{"formula": "monoclinic AlGaSSe2", "sg": "Cc, #9", "xc": "PBEsol+D3(BJ)", "calculated band-gap energy [eV]": 2.03}
{"formula": "rhombohedral Li4NBr", "sg": "R-3m, #166", "xc": "PET-MAD-S 1.6 (machine-learned potential)", "elastic constant C44 [GPa]": 26.34, "ν (Hill average)": 0.196, "longitudinal wave speed cL in a polycrystal [km/s]": 5.622, "polycrystalline shear wave velocity [km/s]": 3.458, "elastic Debye temperature θD [K]": 474.3}